Computed values

compound & space group & method & C$_{abs}$/V of a small sphere in water (400–700 nm) [μm²/μm³] & C$_{abs}$/V of a small sphere in water (700–1350 nm) [μm²/μm³] \\
\hline
HfGa$_7$ & Fm$\bar{3}$m & r²SCAN & 7.4 & 1.3 \\